Simulation summary

CuTe₄Y₅ in I4/m, No. 87
functional: HSE06 hybrid DFT
magnetic moment: 0.00 μ_B/atom

Ba₂Hg in I4/mmm, No. 139
functional: r2SCAN+rVV10
magnetic moment: 0.00 μ_B/atom

Co₃Ga₄Mn in P4/mmm, No. 123
functional: r2SCAN meta-GGA
magnetic moment: 0.23 μ_B/atom

NbS₃SeW in Pm, No. 6
functional: r2SCAN+D4
magnetic moment: 0.00 μ_B/atom